Computed values

r2SCAN with spin–orbit coupling predicts that hole carriers in Ga1 S3 Sb1 (space group Pnma) has a thermoelectric power (TEP) at 900 K with doping of 1e+18 per cubic centimetre of 777 μV/K, a thermoelectric power (TEP) at 900 K with doping of 1e+19 per cubic centimetre of 579 μV/K, a thermoelectric power (TEP) at 900 K with doping of 1e+20 per cubic centimetre of 381 μV/K and a thermoelectric power (TEP) at 900 K with doping of 1e+21 per cubic centimetre of 184 μV/K.
r2SCAN with spin–orbit coupling predicts that n-type carriers in Er1 K1 S2 (space group R-3m) has a thermoelectric power (TEP) at 900 K with doping of 1e+18 per cubic centimetre of -680 μV/K, a thermoelectric power (TEP) at 900 K with doping of 1e+19 per cubic centimetre of -482 μV/K, a thermoelectric power (TEP) at 900 K with doping of 1e+20 per cubic centimetre of -288 μV/K and a thermoelectric power (TEP) at 900 K with doping of 1e+21 per cubic centimetre of -118 μV/K.
r2SCAN with spin–orbit coupling gives hole carriers in Al1 Nb1 O4 (space group Pbcn) a thermoelectric power (TEP) at 900 K with doping of 1e+18 per cubic centimetre of 811 μV/K, a thermoelectric power (TEP) at 900 K with doping of 1e+19 per cubic centimetre of 613 μV/K, a thermoelectric power (TEP) at 900 K with doping of 1e+20 per cubic centimetre of 416 μV/K and a thermoelectric power (TEP) at 900 K with doping of 1e+21 per cubic centimetre of 229 μV/K.
HSE06 with spin–orbit coupling predicts that hole carriers in FeB-type HfSi has a thermoelectric power (TEP) at 900 K with doping of 1e+18 per cubic centimetre of -32 μV/K, a thermoelectric power (TEP) at 900 K with doping of 1e+19 per cubic centimetre of -32 μV/K, a thermoelectric power (TEP) at 900 K with doping of 1e+20 per cubic centimetre of -28 μV/K and a thermoelectric power (TEP) at 900 K with doping of 1e+21 per cubic centimetre of 16 μV/K.
HSE06 with spin–orbit coupling gives n-type carriers in Mo2 O7 Zn1 (space group P2_1) (remark: The electrons are so heavy that they may hop rather than move in bands, which the calculation assumes) a thermoelectric power (TEP) at 900 K with doping of 1e+18 per cubic centimetre of -857 μV/K, a thermoelectric power (TEP) at 900 K with doping of 1e+19 per cubic centimetre of -658 μV/K, a thermoelectric power (TEP) at 900 K with doping of 1e+20 per cubic centimetre of -460 μV/K and a thermoelectric power (TEP) at 900 K with doping of 1e+21 per cubic centimetre of -262 μV/K.
r2SCAN with spin–orbit coupling predicts that hole carriers in Ba2 Ge1 O2 S2 (space group P2_1/m) has a thermoelectric power (TEP) at 900 K with doping of 1e+18 per cubic centimetre of 720 μV/K, a thermoelectric power (TEP) at 900 K with doping of 1e+19 per cubic centimetre of 521 μV/K, a thermoelectric power (TEP) at 900 K with doping of 1e+20 per cubic centimetre of 323 μV/K and a thermoelectric power (TEP) at 900 K with doping of 1e+21 per cubic centimetre of 126 μV/K.
HSE06 with spin–orbit coupling gives hole carriers in Ag1 Ba2 Si3 (space group Fddd) a thermoelectric power (TEP) at 900 K with doping of 1e+18 per cubic centimetre of -65 μV/K, a thermoelectric power (TEP) at 900 K with doping of 1e+19 per cubic centimetre of -56 μV/K, a thermoelectric power (TEP) at 900 K with doping of 1e+20 per cubic centimetre of 38 μV/K and a thermoelectric power (TEP) at 900 K with doping of 1e+21 per cubic centimetre of 92 μV/K.
r2SCAN with spin–orbit coupling gives n-type carriers in Pt1 Se4 Sn1 (space group P2/m) (remark: The undoped crystal's own electrons and holes change the coefficient by 10 μV/K or more up to 10¹⁸ per cm³ at 600 K and up to 10¹⁹ at 900 K, and the second set's often at heavier doping and lower temperature too. Those values hang on the gap, and on giving electrons and holes the same relaxation time. r2SCAN usually makes a gap too narrow. HSE06 gives these bands a gap of 0.86 eV) a thermoelectric power (TEP) at 900 K with doping of 1e+18 per cubic centimetre of -43 μV/K, a thermoelectric power (TEP) at 900 K with doping of 1e+19 per cubic centimetre of -248 μV/K, a thermoelectric power (TEP) at 900 K with doping of 1e+20 per cubic centimetre of -345 μV/K and a thermoelectric power (TEP) at 900 K with doping of 1e+21 per cubic centimetre of -162 μV/K.
r2SCAN with spin–orbit coupling gives n-type carriers in Cd4 Mg1 Se5 (space group R3m) a thermoelectric power (TEP) at 900 K with doping of 1e+18 per cubic centimetre of -377 μV/K, a thermoelectric power (TEP) at 900 K with doping of 1e+19 per cubic centimetre of -192 μV/K and a thermoelectric power (TEP) at 900 K with doping of 1e+20 per cubic centimetre of -60 μV/K.
HSE06 with spin–orbit coupling predicts that holes in Pb2HgO2Cl2 (space group C2/m) has a thermoelectric power (TEP) at 900 K with doping of 1e+18 per cubic centimetre of 663 μV/K, a thermoelectric power (TEP) at 900 K with doping of 1e+19 per cubic centimetre of 465 μV/K, a thermoelectric power (TEP) at 900 K with doping of 1e+20 per cubic centimetre of 275 μV/K and a thermoelectric power (TEP) at 900 K with doping of 1e+21 per cubic centimetre of 120 μV/K.
HSE06 with spin–orbit coupling predicts that hole carriers in As1 O1 Sb1 Sr4 (space group I4mm) has a thermoelectric power (TEP) at 900 K with doping of 1e+18 per cubic centimetre of 618 μV/K, a thermoelectric power (TEP) at 900 K with doping of 1e+19 per cubic centimetre of 421 μV/K, a thermoelectric power (TEP) at 900 K with doping of 1e+20 per cubic centimetre of 231 μV/K and a thermoelectric power (TEP) at 900 K with doping of 1e+21 per cubic centimetre of 88 μV/K.
r2SCAN with spin–orbit coupling predicts that hole carriers in F3 In1 (space group Pm-3m) has a thermoelectric power (TEP) at 900 K with doping of 1e+18 per cubic centimetre of 937 μV/K, a thermoelectric power (TEP) at 900 K with doping of 1e+19 per cubic centimetre of 738 μV/K, a thermoelectric power (TEP) at 900 K with doping of 1e+20 per cubic centimetre of 540 μV/K and a thermoelectric power (TEP) at 900 K with doping of 1e+21 per cubic centimetre of 341 μV/K.